DFT results

compound, system, functional, remark, result
clean (100) facet of the cubic polymorph of TaN (distorted structure), "Si atom (bonded to 3 C and Cl) of intact adsorbed SiMe3Cl, adsorption density 0.65 nm⁻²", RPBE ΔSCF on r2SCAN+rVV10 geometries, "its lab check passed, but had no case like this; the thin slab distorts; the surface is metastable, as it has a lower form; the slab is probably too thin, so it may be 0.4 eV off; at best metastable, as a reacted form is lower; the hole is probably overscreened in this small cell", "Si 2p3/2 binding energy (referenced to the Fermi level, calibrated to one measured line) 102.30 eV"
"Si(100)-(2×1) with every dimer capped by one OH and one H, the OH groups aligned on one side of the row", "Si atom (in SiH3; bonded to 3 H, and to Si of the surface) of reacted Si2H6 (split into SiH3 (on Si) and H4OSi (with OH from the slab, with no bond to the surface)), adsorption density 0.85 nm⁻²", r2SCAN ΔSCF on r2SCAN+rVV10 geometries, "its lab check passed, but had no case like this; other products may be lower", BE(Si 2p3/2) relative to E_vac of the surface prior to adsorption (single-line experimental calibration) 104.59 eV; Si 2p3/2 core-level shift with respect to the substrate line 1.02 eV; initial-state contribution to the Si 2p3/2 core-level shift relative to the substrate peak -0.08 eV; Si 2p3/2 core-level shift from the substrate line (final-state part only) 1.10 eV
"bare NiSi(010), in the setting Pnma, whose b is the shortest axis", "surface Si atom (bonded to 4 Ni, and to N of the adsorbate; 0.1 Å above the adsorbate-free surface's top heavy atom) beside adsorbed atomic N, coverage 0.89 per nm²", RPBE ΔSCF on r2SCAN+rVV10 geometries, "its lab check passed, but had no case like this; the thin slab distorts; the surface is metastable, as it has a lower form", "Si 2p3/2 binding energy (referenced to the Fermi level, calibrated to one measured line) 99.72 eV; Si 2p3/2 core-level shift with respect to the substrate line 0.04 eV"
non-crystalline Si3N4 functionalized with NH2 at 4.3 groups/nm² and NH at 4.3 groups/nm², "Si atom (bonded to 4 F, and to N of the surface) of intact adsorbed SiF4, adsorption density 0.86 nm⁻²", PBEsol ΔSCF on r2SCAN+rVV10 geometries, "its lab check passed, but had no case like this; one small patch, and a learned potential made the glass; the surface is metastable, as it has a lower form; at best metastable, as a reacted form is lower", BE(Si 2p3/2) relative to E_vac of the surface prior to adsorption (single-line experimental calibration) 107.87 eV; Si 2p3/2 core-level shift with respect to the substrate line 2.76 eV
"bare CoSi2(111), ending in a Si-Co-Si trilayer", "surface Si atom (bonded to 3 Co and 3 Si, and to Cl of the adsorbate; 0.1 Å below the adsorbate-free surface's top heavy atom) beside reacted AlMe2Cl (split into CH3AlCl (on Co and Si) and CH3 (on Si)), coverage 0.91 per nm²", RPBE ΔSCF on r2SCAN+rVV10 geometries, "its lab check passed, but had no case like this; other products may be lower", "Si 2p3/2 binding energy (referenced to the Fermi level, calibrated to one measured line) 99.56 eV; Si 2p3/2 core-level shift with respect to the substrate line 0.07 eV"
α-cristobalite SiO2(101) surface with 4.9 Si-CH3 groups per nm², "surface Si atom (bonded to 3 O, and to O of the adsorbate; 2.3 Å below the adsorbate-free surface's top heavy atom) beside reacted atomic O (turned into CH3O (with CH3 from the slab, on Si)), adsorption density 0.61 nm⁻²", r2SCAN ΔSCF on r2SCAN+rVV10 geometries, "its lab check passed, but had no case like this; other products may be lower", BE(Si 2p3/2) relative to E_vac of the surface prior to adsorption (single-line experimental calibration) 107.51 eV; Si 2p3/2 core-level shift with respect to the substrate line 0.05 eV; initial-state contribution to the Si 2p3/2 core-level shift relative to the substrate peak -0.04 eV; Si 2p3/2 core-level shift from the substrate line (final-state part only) 0.09 eV
"hydroxylated monoclinic HfO2(-111), with 2.3 terminal OH and 2.3 bridging OH per nm²", "Si atom (bonded to O and 3 C) of intact adsorbed SiMe3(OEt), coverage 0.76 per nm²", PBEsol ΔSCF on r2SCAN+rVV10 geometries, "its lab check passed, but had no case like this", BE(Si 2p3/2) relative to E_vac of the surface prior to adsorption (single-line experimental calibration) 106.33 eV
amorphous Al2O3 bearing 7.2 OH groups per square nanometer, "Si atom (in CH3Cl2Si; bonded to C and 2 Cl, and to O of the surface) of reacted SiMeCl3 (split into CH3Cl2Si (on O) and Cl (with no bond to the surface)), adsorption density 0.90 nm⁻²", PBEsol ΔSCF on r2SCAN+rVV10 geometries, "its lab check passed, but had no case like this; one small patch, and a learned potential made the glass; the surface is metastable, as it has a lower form; other products may be lower", BE(Si 2p3/2) relative to E_vac of the surface prior to adsorption (single-line experimental calibration) 107.44 eV
clean W(110) surface, "Si atom (in SiH; bonded to H, and to 3 W of the surface; one of 2 alike) of reacted Si2H6 (split into 2 × SiH3 (on W)), adsorption density 0.88 nm⁻²", r2SCAN ΔSCF on r2SCAN+rVV10 geometries, "its lab check passed, but had no case like this; other products may be lower", "Si 2p3/2 binding energy (referenced to the Fermi level, calibrated to one measured line) 99.77 eV"
bare AlN(10-10), "Si atom (bonded to 2 N and 2 C) of intact adsorbed SiMe2(NMe2)2, coverage 1.08 per nm²", r2SCAN ΔSCF on r2SCAN+rVV10 geometries, "its lab check passed, but had no case like this; at best metastable, as a reacted form is lower", BE(Si 2p3/2) relative to E_vac of the surface prior to adsorption (single-line experimental calibration) 107.54 eV
bare (100) face of TiN, "Si atom (bonded to O and 3 C) of intact adsorbed SiMe3(OEt), adsorption density 0.86 nm⁻²", RPBE ΔSCF on r2SCAN+rVV10 geometries, "its lab check passed, but had no case like this; the hole is probably overscreened in this small cell", "Si 2p3/2 binding energy (referenced to the Fermi level, calibrated to one measured line) 102.72 eV"
bare Cu(111), "Si atom (in C3H9Si; bonded to 3 C, and to 2 Cu of the surface) of the adsorbed product of the step SiMe3(NMe2) → SiMe3* + NMe2*, coverage 1.14 per nm²", r2SCAN ΔSCF on r2SCAN+rVV10 geometries, "its lab check passed, but had no case like this; the product may have lower forms", "Si 2p3/2 binding energy (referenced to the Fermi level, calibrated to one measured line) 99.53 eV"